Q: What does r2SCAN give for the AlTi6Si (10-10) surface (P-6m2) (terminated by 2 Ti, with TiSi beneath)?
A: The work function is 3.58 eV.

Q: What does r2SCAN give for the MnNdB4 (010) surface (Pbam) (terminated by 2 B, with Nd beneath)?
A: The work function is 3.75 eV.

Q: What does r2SCAN give for the IrLaAs (001) surface (I41md) (Ir-terminated, with As beneath)?
A: The work function is 4.66 eV.

Q: What does r2SCAN give for the Pt4B (10-11) surface (R-3m) (terminated by 2 Pt, with B beneath)?
A: The work function is 5.41 eV.

Task: estimate the r2SCAN result for the (11-21) surface of CaAgAs (P-62m) (ending in AgAs over Ca).
Answer: work function 3.69 eV

Q: What does r2SCAN give for the (11-21) surface of Zr3Ni2PdAl3 (P-62m) (ending in PdAl over Zr)?
A: The work function is 4.42 eV.

Task: estimate the r2SCAN result for the Pd3Sr2Ge (01-12) surface (R-3m) (PdGe-terminated, with Sr beneath).
Answer: work function 3.60 eV

Q: What does r2SCAN give for the Ta3TiN4 (221) surface (Pm-3m) (terminated by 2 N (out of Ta2N2), with TiTaN2 beneath)?
A: The work function is 4.33 eV.

Q: What does r2SCAN give for the CaBe2Ge2-type Ir2YSi2 (101) surface (IrSi-terminated, with IrSi and IrSi beneath)?
A: The work function is 5.06 eV.

Q: What does r2SCAN give for the In3Pt2 (10-10) surface (P-3m1) (In-terminated, with PtIn beneath)?
A: The work function is 4.12 eV.

Q: What does r2SCAN give for the Al16Pd7Zr6 (110) surface (Fm-3m) (terminated by a half-occupied layer of Al, with 2 Zr beneath)?
A: The work function is 4.08 eV.

Q: What does r2SCAN give for the Ga7Pd3 (111) surface (Im-3m) (Ga-terminated, with Pd3Ga3 beneath)?
A: The work function is 4.20 eV.

Task: estimate the r2SCAN result for the Ta9Co2S6 (10-11) surface (P-62m) (terminated by Ta (out of TaS), with S (out of TaS) and Ta beneath).
Answer: work function 3.67 eV

Task: estimate the r2SCAN result for the MgSi23 (100) surface (Pm-3n) (terminated by Mg (out of MgSi6), with 2 Si beneath).
Answer: work function 4.12 eV

Q: What does r2SCAN give for the Rh2Nb (001) surface (Cmmm) (Nb2Rh-terminated, with 3 Rh beneath)?
A: The work function is 4.56 eV.

Q: What does r2SCAN give for the Co11Tb3B4 (10-10) surface (P6/mmm) (CoB2-terminated, with 6 Co beneath)?
A: The work function is 5.16 eV.